Simulation summary

1. Ta₂NbRe₂ in I4/mmm, No. 139: PBEsol phonon-limited resistivity along the most conductive direction at 300 K, including spin-orbit coupling 4.31 μΩ-cm, electrical resistivity anisotropy ratio (max/min) including spin-orbit coupling 1.87, Ziman resistivity ρe-ph at T = 77 K with spin-orbit coupling (SOC) 0.68 μΩ-cm, temperature coefficient of resistivity (TCR) due to electron-phonon scattering at 300 K, including spin-orbit interaction 0.370 % per K, Drude relaxation time at 300 K with spin-orbit coupling 37.2 fs, PBEsol plasma energy including spin-orbit coupling 5.08 eV
2. Hf₃BeB₅ in P6̄2m, No. 189: PBEsol phonon-limited resistivity along the most conductive direction at 300 K, including spin-orbit coupling 7.03 μΩ-cm, electrical resistivity anisotropy ratio (max/min) including spin-orbit coupling 1.45, Ziman resistivity ρe-ph at T = 77 K with spin-orbit coupling (SOC) 0.70 μΩ-cm, temperature coefficient of resistivity (TCR) due to electron-phonon scattering at 300 K, including spin-orbit interaction 0.485 % per K, Drude relaxation time at 300 K with spin-orbit coupling 25.8 fs, PBEsol plasma energy including spin-orbit coupling 4.91 eV
3. TiNbBi₂ in P4mm, No. 99: PBEsol phonon-limited resistivity along the most conductive direction at 300 K, including spin-orbit coupling 15.12 μΩ-cm, electrical resistivity anisotropy ratio (max/min) including spin-orbit coupling 13.02, Ziman resistivity ρe-ph at T = 77 K with spin-orbit coupling (SOC) 3.82 μΩ-cm, temperature coefficient of resistivity (TCR) due to electron-phonon scattering at 300 K, including spin-orbit interaction 0.358 % per K, Drude relaxation time at 300 K with spin-orbit coupling 22.2 fs, PBEsol plasma energy including spin-orbit coupling 3.18 eV
4. ScZrPd₆ in Fm3̄m, No. 225: PBEsol phonon-limited resistivity along the most conductive direction at 300 K, including spin-orbit coupling 6.96 μΩ-cm, electrical resistivity anisotropy ratio (max/min) including spin-orbit coupling 1.00, Ziman resistivity ρe-ph at T = 77 K with spin-orbit coupling (SOC) 1.02 μΩ-cm, temperature coefficient of resistivity (TCR) due to electron-phonon scattering at 300 K, including spin-orbit interaction 0.364 % per K, Drude relaxation time at 300 K with spin-orbit coupling 47.6 fs, PBEsol plasma energy including spin-orbit coupling 3.85 eV
5. LaInBiSb in P2₁/m, No. 11: PBEsol phonon-limited resistivity along the most conductive direction at 300 K, including spin-orbit coupling 22.76 μΩ-cm, electrical resistivity anisotropy ratio (max/min) including spin-orbit coupling 7.28, Ziman resistivity ρe-ph at T = 77 K with spin-orbit coupling (SOC) 6.92 μΩ-cm, temperature coefficient of resistivity (TCR) due to electron-phonon scattering at 300 K, including spin-orbit interaction 0.343 % per K, Drude relaxation time at 300 K with spin-orbit coupling 13.9 fs, PBEsol plasma energy including spin-orbit coupling 3.28 eV
6. PdAu in I4₁/amd, No. 141: PBEsol phonon-limited resistivity along the most conductive direction at 300 K, including spin-orbit coupling 4.27 μΩ-cm, electrical resistivity anisotropy ratio (max/min) including spin-orbit coupling 1.13, Ziman resistivity ρe-ph at T = 77 K with spin-orbit coupling (SOC) 0.80 μΩ-cm, temperature coefficient of resistivity (TCR) due to electron-phonon scattering at 300 K, including spin-orbit interaction 0.352 % per K, Drude relaxation time at 300 K with spin-orbit coupling 43.2 fs, PBEsol plasma energy including spin-orbit coupling 5.05 eV
7. NbMo₂ in I4/mmm, No. 139: PBEsol phonon-limited resistivity along the most conductive direction at 300 K, including spin-orbit coupling 4.44 μΩ-cm, electrical resistivity anisotropy ratio (max/min) including spin-orbit coupling 1.22, Ziman resistivity ρe-ph at T = 77 K with spin-orbit coupling (SOC) 0.49 μΩ-cm, temperature coefficient of resistivity (TCR) due to electron-phonon scattering at 300 K, including spin-orbit interaction 0.384 % per K, Drude relaxation time at 300 K with spin-orbit coupling 18.7 fs, PBEsol plasma energy including spin-orbit coupling 7.45 eV
8. Rh3Sn2Bi in P-62m: PBEsol phonon-limited resistivity along the most conductive direction at 300 K, including spin-orbit coupling 7.78 μΩ-cm, electrical resistivity anisotropy ratio (max/min) including spin-orbit coupling 7.88, Ziman resistivity ρe-ph at T = 77 K with spin-orbit coupling (SOC) 3.42 μΩ-cm, temperature coefficient of resistivity (TCR) due to electron-phonon scattering at 300 K, including spin-orbit interaction 0.352 % per K, Drude relaxation time at 300 K with spin-orbit coupling 19.0 fs, PBEsol plasma energy including spin-orbit coupling 3.72 eV
9. PdPtBe₄ in F222, No. 22: PBEsol phonon-limited resistivity along the most conductive direction at 300 K, including spin-orbit coupling 13.59 μΩ-cm, electrical resistivity anisotropy ratio (max/min) including spin-orbit coupling 2.01, Ziman resistivity ρe-ph at T = 77 K with spin-orbit coupling (SOC) 1.77 μΩ-cm, temperature coefficient of resistivity (TCR) due to electron-phonon scattering at 300 K, including spin-orbit interaction 0.440 % per K, Drude relaxation time at 300 K with spin-orbit coupling 16.7 fs, PBEsol plasma energy including spin-orbit coupling 4.18 eV
10. Cs₂Au₅In₈ in P3m1, No. 156: PBEsol phonon-limited resistivity along the most conductive direction at 300 K, including spin-orbit coupling 23.02 μΩ-cm, electrical resistivity anisotropy ratio (max/min) including spin-orbit coupling 85.15, Ziman resistivity ρe-ph at T = 77 K with spin-orbit coupling (SOC) 7.52 μΩ-cm, temperature coefficient of resistivity (TCR) due to electron-phonon scattering at 300 K, including spin-orbit interaction 0.342 % per K, Drude relaxation time at 300 K with spin-orbit coupling 11.8 fs, PBEsol plasma energy including spin-orbit coupling 3.48 eV